When spinel GeMg2O4 is calculated with r²SCAN (remark: no self-trapped carrier was found), the energy gain on self-trapping of an excess electron is 0.00 eV.
When HfGe2O6 (space group Pbcn) is calculated with r²SCAN (remark: no self-trapped carrier was found), the energy gain on self-trapping of an excess electron is 0.00 eV and the self-trapping energy EST of an electron polaron on a metal or metalloid atom is 0.00 eV.
When barium niobium oxide (Ba4Nb2O9) (space group P321, no. 150) is calculated with r²SCAN, the energy gain on self-trapping of an excess electron is 0.57 eV, the electron polaron level depth (E_CBM − ε_pol) is 1.65 eV and the self-trapping energy EST of an electron polaron on a metal or metalloid atom is 0.57 eV.
We ran r²SCAN on aluminum tantalum oxide (AlTaO4) (space group C2/m, no. 12) and found that its energy gain on self-trapping of an excess electron is 0.38 eV, its electron polaron level depth (E_CBM − ε_pol) is 1.31 eV and its self-trapping energy EST of an electron polaron on a metal or metalloid atom is 0.38 eV.